Compound & Space group & System & Theory & Remark & Result \\
\hline
GaAl$_2$B$_2$As$_5$ & Imm2, orthorhombic & -3% [100] uniaxial strain & DFT (r2SCAN) & without LO-TO splitting & highest zone-center phonon frequency 628 cm-1 \\
Si2CGe & R3m & - & PET-MAD-S 1.6 (machine-learned potential) & - & volume 15.1 Å³/atom \\
K$_2$ClBr & R$\bar{3}$m, rhombohedral & - & DFT (PBEsol) & - & static dielectric constant 5.3 \\
Ga3As2Sb & P3m1 & on the lattice of In3As2Sb & DFT (r2SCAN) & - & mean distance to the nearest neighbour 2.655 Å; mean distance from the Ga site to its 4 nearest neighbours 2.713 Å \\
MgCdAlGa$_3$O$_8$ & R3m, rhombohedral & - & WC & - & calculated band gap 2.52 eV \\
TiPbS$_2$Se$_2$ & P3m1, trigonal & +1.5% (0001) biaxial strain & r²SCAN+rVV10 & - & density of states within about 0.2 eV of the Fermi level 0.168 states/eV per atom \\
Au$_4$In$_3$Sn & Pmm2, orthorhombic & +1.5% (010) biaxial strain & PET-OMat-S (machine-learned potential) & - & energy relative to the unstrained cell 1.155 meV/atom; mean in-plane stress, positive in tension 0.522 GPa \\
Li4Ti2SiGeO10 & P-4m2 & - & DFT (PBEsol) & - & formation energy -2.59 eV/atom \\